r2SCAN run on AuRh2Ti (P4/mmm, No. 123) finished: EFG tensor eigenvalue Vzz for Au = -6.54 ×10²¹ V/m², Au quadrupolar asymmetry parameter ηQ = 0.00, abs(CQ) for Au = 86.5 MHz, maximum gold nuclear quadrupole resonance (NQR) frequency = 43.2 MHz
r2SCAN run on GaPt2Ba (Pmmn, No. 59) finished: EFG tensor eigenvalue Vzz for Pt = 26.8 ×10²¹ V/m², Pt quadrupolar asymmetry parameter ηQ = 0.32
r2SCAN run on Fe3Pd6Pt (P21/m) finished: EFG tensor eigenvalue Vzz for Pt = -5.42 ×10²¹ V/m², Pt quadrupolar asymmetry parameter ηQ = 0.94
r2SCAN run on Y4RuPt (C2/c) finished: EFG tensor eigenvalue Vzz for Pt = 13.8 ×10²¹ V/m², Pt quadrupolar asymmetry parameter ηQ = 0.39
r2SCAN run on Ga3Ca2Ba2 (C2/m, No. 12) finished: EFG tensor eigenvalue Vzz for Ba = 8.78 ×10²¹ V/m², Ba quadrupolar asymmetry parameter ηQ = 0.66, abs(CQ) for Ba = 50.1 MHz, maximum barium nuclear quadrupole resonance (NQR) frequency = 26.8 MHz, EFG tensor eigenvalue Vzz for Ca = 2.95 ×10²¹ V/m², Ca quadrupolar asymmetry parameter ηQ = 0.04
r2SCAN run on CrPt2Cu (P4/mmm) finished: EFG tensor eigenvalue Vzz for Cr = 0.03 ×10²¹ V/m², EFG tensor eigenvalue Vzz for Pt = 10.4 ×10²¹ V/m², Pt quadrupolar asymmetry parameter ηQ = 0.50
r2SCAN run on Ti2Fe2CoIrAl2 (P-4m2) finished: EFG tensor eigenvalue Vzz for Ir = 1.60 ×10²¹ V/m², Ir quadrupolar asymmetry parameter ηQ = 0.00, abs(CQ) for Ir = 31.7 MHz, maximum iridium nuclear quadrupole resonance (NQR) frequency = 15.8 MHz
r2SCAN run on AgRhBa6 (R-3, No. 148) finished: EFG tensor eigenvalue Vzz for Ba = -6.42 ×10²¹ V/m², Ba quadrupolar asymmetry parameter ηQ = 0.34, abs(CQ) for Ba = 36.6 MHz, maximum barium nuclear quadrupole resonance (NQR) frequency = 18.7 MHz, EFG tensor eigenvalue Vzz for Rh = -0.28 ×10²¹ V/m², Rh quadrupolar asymmetry parameter ηQ = 0.00
r2SCAN run on GaPt3La2Ge4 (P-4m2, No. 115) finished: EFG tensor eigenvalue Vzz for La = 4.22 ×10²¹ V/m²
r2SCAN run on Al3AuMg3Si2 (P-62m, No. 189) finished: EFG tensor eigenvalue Vzz for Si = -0.73 ×10²¹ V/m²
r2SCAN run on GaAuCu2 (P4/mmm, No. 123) finished: EFG tensor eigenvalue Vzz for Au = -8.86 ×10²¹ V/m², Au quadrupolar asymmetry parameter ηQ = 0.00
r²SCAN+rVV10 run on UHgI4 (C2/c, No. 15) finished: EFG tensor eigenvalue Vzz for Hg = -5.95 ×10²¹ V/m², Hg quadrupolar asymmetry parameter ηQ = 0.78, abs(CQ) for Hg = 55.7 MHz, maximum mercury nuclear quadrupole resonance (NQR) frequency = 30.5 MHz